The (001) surface of Te [Pm-3m] (13.0 Å film) was studied in LDA, where its E$_{vac}$ − E$_F$ equals 4.89 eV. Measurements on Te (P3121) find a work function of 4.7 eV (contact potential).
Within HSE06, the SrIn$_8$(100) surface [I4/mmm] (19.6 Å thick) (remark: doubtful: the cells may differ in a second way, such as a distortion that only some of them made, so their differences needn't come from the stated change) is found to have an E$_{vac}$ − E$_F$ of 3.86 eV.
the Y$_3$Ru$_2$Zn(101) surface [P4/mmm] (12.9 Å thick) was studied in r²SCAN, where its E$_{vac}$ − E$_F$ equals 3.38 eV.
Within r²SCAN, the (101) surface of Y5Sn3 [I4/mcm] (13.5 Å film) is found to have an E$_{vac}$ − E$_F$ of 3.33 eV.
the LaAuGe(11$\bar{2}$0) surface [P$\bar{6}$m2] (6.6 Å thick) was studied in r²SCAN, where its E$_{vac}$ − E$_F$ equals 3.78 eV.
the Ba$_2$AuO$_4$(001) surface [I4/mmm] (12.9 Å thick) was studied in PBEsol, where its E$_{vac}$ − E$_F$ equals 3.23 eV.
Within r²SCAN, the ScMnPt$_2$(100) surface [I4/mmm] (4.1 Å thick) is found to have an E$_{vac}$ − E$_F$ of 4.04 eV.
Within PBEsol, the (100) surface of Y2RhNiAl [Imm2] (6.2 Å film) is found to have an E$_{vac}$ − E$_F$ of 3.47 eV.
The (11-20) surface of Ta2MoCrN4 [P-6m2] (7.1 Å film) was studied in PBEsol, where its E$_{vac}$ − E$_F$ equals 4.16 eV.
Within r²SCAN, the MgPt$_2$Zn$_2$Ga$_2$(11$\bar{2}$0) surface [R$\bar{3}$m] (4.3 Å thick) is found to have an E$_{vac}$ − E$_F$ of 4.11 eV.
Within PBEsol, the (010) surface of Zr2TiN2 [C2/m] (9.2 Å film) is found to have an E$_{vac}$ − E$_F$ of 3.38 eV.
the La$_2$AlSi(010) surface [Pmc2$_1$] (6.1 Å thick) was studied in HISS+SOC, where its E$_{vac}$ − E$_F$ equals 3.22 eV.
Within PBEsol, the Zr$_2$TaGe$_2$(100) surface [P4/mbm] (6.9 Å thick) is found to have an E$_{vac}$ − E$_F$ of 3.83 eV.
the IrCu$_3$(10$\bar{1}$0) surface [P6$_3$/mmc] (9.0 Å thick) was studied in HSE06, where its E$_{vac}$ − E$_F$ equals 4.69 eV.
the Pd$_3$ZnIn$_2$(101) surface [P4/mmm] (12.0 Å thick) was studied in r2SCAN+SOC, where its E$_{vac}$ − E$_F$ equals 4.30 eV.
Within r2SCAN+SOC, the Mg$_3$HfAu$_4$(110) surface [P4/mmm] (4.6 Å thick) is found to have an E$_{vac}$ − E$_F$ of 3.97 eV.